{"compound": "Ge3O8Si", "space_group": "Immm", "system": "-3.6% uniaxial strain along [100]", "method": "GW (G0W0 from PBE)", "calculated direct band gap [eV]": 4.565}
{"compound": "Cs2F3Rb", "space_group": "I4/mmm", "method": "HSE06@PBE", "calculated direct band gap [eV]": 7.390}
{"compound": "Cd2PbSe3", "space_group": "I-4m2", "method": "PBE", "calculated direct band gap [eV]": 0.953}
{"compound": "GeSi", "space_group": "C2/c", "system": "at 0.5 GPa", "method": "GFN1-xTB (tight binding)", "calculated direct band gap [eV]": 0.391}
{"compound": "HfS2Se2Zr", "space_group": "Pm", "system": "+2.4% uniaxial strain along [010], other dimensions held", "method": "PBE+D3(BJ)", "calculated direct band gap [eV]": 0.672}
{"compound": "Bi3SbTe6", "space_group": "R3m", "system": "-1.5% biaxial strain in the (0001) plane", "method": "r2SCAN+D3(BJ)", "calculated direct band gap [eV]": 0.682}
{"compound": "O6PbSc2Zr", "space_group": "P4/mmm", "method": "PBE", "calculated direct band gap [eV]": 1.189}
{"compound": "HgS2Se2Zn3", "space_group": "Cm", "method": "HSE06@PBE", "calculated direct band gap [eV]": 1.622}